Simulation summary

bare Ru(0001) surface, band of the C-O stretch of O bonded to C and Ru (the lower in wavenumber of 2 such; one mode per cell) at the reacting site after the step W(CO)6 → W(CO)5* + CO*, A_cell = 1.0 nm²; PBEsol (remark: such values missed their lab check in r2SCAN+rVV10; the product may have lower forms); harmonic wavenumber: 1474 cm-1
reaction cyclo[C(CHCH)CHCHCHCH]* → CHCHCHCHCCHCH* on Ni/Si-terminated NiSi(010) (axes b < a < c); harmonic transition-state theory on optB88-vdW//rev-vdW-DF2 (remark: the same calculation in rev-vdW-DF2 missed its lab check on barriers); log10 of the forward rate constant in s⁻¹ (200 °C): 2.0; log10 of the forward rate constant in s⁻¹ (300 °C): 4.0; log10 of the forward rate constant in s⁻¹ (400 °C): 5.5; log10 of the backward rate constant in s⁻¹ (300 °C): 2.6
rhombohedral perovskite lanthanum aluminate, Ga interstitial (Ga_i), lowest-energy structure on the migration pathway; r2SCAN (remark: rough, as the host's stress is far from linear; a rival form or path lies close; not checked against measurements); lowest principal value of the elastic dipole (positive if it expands the crystal) (charge +1, Fermi level at the valence band top): 21.6 eV; middle principal value of the elastic dipole (positive if it expands the crystal) (charge +1, Fermi level at the valence band top): 22.8 eV; highest principal value of the elastic dipole (positive if it expands the crystal) (charge +1, Fermi level at the valence band top): 41.4 eV
NH2 on Ir(100); rev-vdW-DF2 (remark: this method missed its lab check); formation energy (against NH3(g) and H2(g)): -1.09 eV
ordered Hf0.5Zr0.5O2 in Pc, #7, pair made of a vacant O site and Mg at the Hf position (Va_O–Mg_Hf), polar orthorhombic phase, Hf and Zr in alternate (001) planes, charge -1, spin 1/2, on the O site with 2 Hf and 1 Zr at a mean 2.11 Å, about C1 symmetry, nucleus: Hf with 6 O at 2.01 to 2.23 Å, 3.58 Å from the atom with the most spin; PBEsol on HSE06 geometries (remark: the isotropic part lacks core polarization); isotropic ¹⁷⁷Hf hyperfine coupling a: 82.5 MHz; axial ¹⁷⁷Hf hyperfine coupling b (A∥ = a + 2b): 9.39 MHz
c-boron arsenide, Si interstitial (Si_i), charge state q = 0; r2SCAN + T-matrix and Boltzmann transport (remark: this method missed its lab check; its structure depends on the supercell's size); lattice thermal conductivity at 300 K (1e17 defects/cm³): 1410 W/(m K); lattice thermal conductivity at 300 K (1e18 defects/cm³): 1100 W/(m K); lattice thermal conductivity at 300 K (1e19 defects/cm³): 405 W/(m K); lattice thermal conductivity at 300 K (1e20 defects/cm³): 88.6 W/(m K)
amorphous In-Ga-Zn-O (In:Ga:Zn = 2:1:2), O atom (bonded to 2 In, 1 Ga and 1 Zn; 2.91 Å from the defect) at interstitial H (charge +1; as a hydroxyl; nearest metals Zn at 2.5 Å, In at 2.6 Å, In at 2.7 Å, Zn at 2.9 Å and In at 3.1 Å); r2SCAN (remark: not checked against measurements; a learned potential made the glass; without the cell's charged background, about 0.2 eV higher per unit of positive charge; with the core hole its sign may differ); initial-state O 1s binding-energy shift (relative to its element's mean in the defect-free film): 0.13 eV; initial-state O 1s binding-energy shift (relative to the same atom without the defect): 0.06 eV
O-vacancy defect near the interface of an amorphous HfO2 film on amorphous InGaZnO4, 2.0 Å deep in a-InGaZnO4, measured from interface 2; TASK (remark: one site in one model; shallow levels aren't counted; a nearby site is lower; a lower state of another sort isn't counted; a lower structure may be missing); stable charge with the Fermi level at the VBM of amorphous InGaZnO4: 2 e; stable charge with the Fermi level at the CBM of amorphous InGaZnO4: 0.00 e
amorphous In-Zn oxide (In:Zn = 5:1), O atom (bonded to 3 In at 2.07 to 2.10 Å), defect-free, quenched sample 6; r2SCAN (remark: such values missed their lab check; a learned potential made the glass); quadrupole coupling C_Q of ¹⁷O: 4.77 MHz; field-gradient asymmetry η: 0.30
CH3N* → CH3* + N* on Al/Cu-terminated η2-CuAl(001) (axes b < c < a); harmonic transition-state theory on RPBE//rev-vdW-DF2; log10 of the forward rate constant in s⁻¹ (200 °C): -6.1; log10 of the forward rate constant in s⁻¹ (300 °C): -2.5; log10 of the forward rate constant in s⁻¹ (400 °C): 0.0; log10 of the backward rate constant in s⁻¹ (300 °C, per site at unit coverages): -5.2
β-ZrF4(100) decorated with a single ZrF4 unit, reaction ZrI* + 3 F* → ZrF3I(g) at the added Zr atom (originally bonded to 6 F), A = 1.54 nm² per surface cell; r2SCAN+rVV10 (remark: not checked against measurements); desorption energy of the etch product: 1.95 eV
bare monoclinic ZrO2(-111), surface Zr atom (bonded to 6 O, and to O of the adsorbate; 1.4 Å below the adsorbate-free surface's top heavy atom; one of 2 alike) beside reacted CF3COOH (split into C2F3O2 (on Zr) and H (on O)), coverage 0.75 per nm²; r2SCAN+rVV10 (remark: other products may be lower); shortest bond length Zr-O: 2.06 Å; longest bond length Zr-O: 2.21 Å; bond length Zr-O (to the adsorbate): 2.22 Å